Computed values

With GGA-PBE, we obtain for Cd₅SSe₂Te₂ [R3m, rhombohedral] ([0001] axis strained uniaxially by -0.5%) a mean transverse strain of 0.148 %.

Calculations on m-HfO₂ ([100] axis strained uniaxially by -1.5%) with GGA-PBE yield a mean transverse strain of 0.386 %.